Compound	Symmetry	System	Functional	Remark	Share of the ballistic conductance in the majority spin channel [%]
Ni2Si	Pnma	isolated [010] wire in vacuum, 0.57 nm in diameter,, 9-atom Ni6Si3 repeat unit, axial transport at 300 K	RPBE on rescaled r²SCAN geometries	not checked against measurements; functionals differ widely on its moments	33